According to r2SCAN+rVV10, barium hexafluoronickelate(IV) (11-20) (R-3m) on a molybdenum diselenide (0001) (P63/mmc) substrate has an ideal work of separation (W_sep) of 0.368 J m⁻², a minimum atom–atom distance between film and substrate of 2.84 angstrom and an interface dipole potential step ΔV of 1.87 eV.
At the r2SCAN+rVV10 with HSE06 band edges level, the vanadium(110) (Im-3m)/rubidium hexachlorostannate (111) (Fm-3m) interface, fit 3 (remark: this method failed a lab check: a barrier's change between two metals on one substrate) shows an Ec − EF at the interface of -0.368 eV and an EF − Ev at the interface of 4.14 eV.
At the HSE06 + spin-orbit coupling level, the interface of AlxGa1−xSb (x = 0.8125) with AlxGa1−xSb (x = 0.1875) on a (001) AlSb substrate shows a conduction band step from the first layer to the second layer of -0.422 eV, a valence band step from the second layer to the first layer of -0.317 eV, a calculated energy gap of the first layer of 1.43 eV and a calculated energy gap of the second layer of 0.691 eV.
At the r2SCAN+rVV10 with HSE06 band edges level, P42/mnm MgF2(110) on F-43m CdTe(110) shows a valence band step from the substrate to the film of -5.39 eV and a conduction band step from the substrate to the film of 2.95 eV.
According to r2SCAN+rVV10, Pm-3m SrZrO3(100) on F-43m HfPdSn(100) has an ideal work of separation (W_sep) of 1.57 J m⁻², a minimum atom–atom distance between film and substrate of 2.07 angstrom and an interface dipole potential step ΔV of -1.65 eV.
At the r2SCAN+rVV10 level, lead(111)/tantalum nitride (001) (rock salt structure) shows a vertical distance across the interface of 2.75 angstrom.
At the r2SCAN level, the a-Al2O3–nickel interface (remark: a learned potential made the glass) shows a Φm,vac (separated metal slab) of 4.39 eV and an unrelaxed work of separation of 1.66 J m⁻².
According to r2SCAN, orthorhombic NdNiGe3 (space group Cmmm) has a line resistivity at 8 nm linewidth and 300 K (square cross-section, r2SCAN) of 39.5 μΩ·cm.
At the r2SCAN+rVV10 with HSE06 band edges level, digallium pentatelluride (100) (I4/m) grown on cadmium diarsenide (100) (I4122) shows a valence band step from the substrate to the film of -0.256 eV and a conduction band step from the substrate to the film of 0.330 eV.
According to HSE06 + spin-orbit coupling, AlAs0.25Sb0.75/InAs0.6875Sb0.3125 on AlSb(001) (remark: a layer has next to no gap) has a conduction band step from the first layer to the second layer of -1.11 eV, a valence band step from the second layer to the first layer of -0.181 eV and a calculated energy gap of the first layer of 1.30 eV.
According to r2SCAN+rVV10, R-3m PtCoO2(0001) on P-6m2 InSe(0001) (remark: this method failed a lab check: work of separation) has an ideal work of separation (W_sep) of 1.67 J m⁻².
At the r2SCAN+rVV10 level, cobalt(0001)/scandium oxide (110) (bixbyite type) (remark: this method failed a lab check: a work of adhesion's change between two substrates) shows a separation work of 1.30 J m⁻², a W_adh (upper limit 2 × metal surface energy) of 1.30 J m⁻² and an equilibrium contact angle of 119 degrees.
According to r2SCAN+rVV10, chalcopyrite ZnSiAs2 has a cell volume per atom of 21.2 Å^3/atom.
At the r2SCAN+rVV10 level, platinum(110) (Fm-3m) on a bismuth dioxide (100) (C2/c) substrate shows a minimum atom–atom distance between film and substrate of 1.93 angstrom and an interface dipole potential step ΔV of 0.573 eV.
According to r2SCAN+rVV10, the zirconium silicon selenide/1L platinum diselenide contact has an unrelaxed work of separation W_sep of 0.283 J m⁻², an out-of-plane spacing between the 2D layer and the electrode of 3.35 angstrom, a work function Φ of the contact of 4.90 eV and a change in vacuum level upon adsorption of the 2D material of 0.155 eV.
At the DD-RSH-CAM, as a correction to r2SCAN+rVV10 level, the (001) face of tetragonal Y2Hf2O5Se2 (space group I4/mmm) shows a DD-RSH-CAM ionization potential of 6.80 eV and an E_vac − E_CBM (DD-RSH-CAM) of 3.24 eV.